DFT results

TiSn2S6 (R-3) by rev-vdW-DF2 → theoretical band gap 0.00 eV
CsAuSe3(100) slab (C2/c), thickness t = 9.1 Å by HSE06 → ionisation energy 5.21 eV
YB4 (P4/mbm), P substituting for B (site 1 of 3), 1 in 32 by PET-MAD-S 1.6 (machine-learned potential) → substitutional energy 3.58 eV
TiAg, (101) film, ≈14-Å-thick layer by PBEsol → D(E) averaged from about 0.2 eV below to about 0.2 eV above EF 0.784 states/eV per atom
BaMgAsF(100) slab (P4/nmm), thickness t = 10.9 Å by r2SCAN → theoretical band gap 1.66 eV
BaInTaO5 (C2/c) by HSE06 → theoretical largest gap near EF 4.269 eV, theoretical HOMO-LUMO gap 4.269 eV
CaCu2Ge(10-10) slab (P6_3/mmc), thickness t = 7.1 Å by HSEsol (remark: doubtful: it includes the strain energy of another functional's geometry) → γ_surf 1.23 J/m^2
InBiO2(10-10) slab (P6_3/mmc), thickness t = 11.6 Å by PBEsol (remark: doubtful) → γ_surf 0.65 J/m^2
Ca4PbTe5 (I4/mmm), (110) surface, 9.5 Å film by PET-OMat-S (machine-learned potential) → γ_surf 0.27 J/m^2
ScAl2N3 (P-6m2), neutral aluminum vacancy (VAl) (site 3 of 3), 48-atom simulation cell by PBEsol (remark: doubtful: the moment doesn't fit the electron count, so bands are partly filled on this k-mesh) → total magnetic moment per cell 2.059 Bohr magnetons, maximum atom-resolved spin moment 0.270 Bohr magnetons
Ca2HgBr6 (C2/m), sheet, 4L by HSE06+D3(BJ) → CBM depth below vacuum 4.73 eV
Hf4NiGe4(110) slab (C2/m), thickness t = 10.4 Å by PBEsol → D(E) averaged from about 0.2 eV below to about 0.2 eV above EF 0.629 states/eV per atom